| formula | space group | theory | result |
|---|---|---|---|
| Cd$_{3}$MgTe$_{4}$ | Amm2 | HSE06 | calculated least direct gap 1.91 eV |
| NaNbO$_{2}$ | P6$_{3}$/mmc | HSE06 | calculated least direct gap 2.41 eV; calculated band gap with spin-orbit coupling 2.27 eV |